Pb4Si4Ge3C5 (space group Imm2) by SCAN (remark: doubtful: it includes the strain energy of another functional's geometry) → E_mix (ref. PbSiGe2 and PbSiC2, both Amm2) 70.66 meV/atom